{"formula": "RbFe₂SbO₅", "sg": "P2/c, No. 13", "xc": "r2SCAN+U", "calculated VBM–CBM gap [eV]": 2.58}
{"formula": "Rb₂K₃LaCl₈", "sg": "R3̄m, No. 166", "xc": "PET-MAD, harmonic, on a structure that the potential relaxed and DFT didn't", "lowest Γ-point optical phonon frequency from a machine-learned potential (negative if imaginary) [cm-1]": 40, "highest Γ-point phonon frequency without LO-TO splitting (machine-learning potential) [cm-1]": 240, "minimum phonon frequency over cell-doubling q-points with a machine-learned interatomic potential (negative values denote imaginary frequencies) [cm-1]": 18, "imaginary soft-mode frequency from an ML potential (most negative value, 0 if none) [cm-1]": 0, "phonon ω_max (MLIP) [cm-1]": 243, "average vibrational frequency calculated with a machine-learned force field [cm-1]": 113}
{"formula": "Ca₃Au₄Ga₄", "sg": "Immm, No. 71", "xc": "r2SCAN meta-GGA", "volume per atom [Å³ per atom]": 20.6}
{"formula": "B2 YbIn", "xc": "r2SCAN meta-GGA", "shear modulus [GPa]": 24.3, "Young's modulus [GPa]": 62}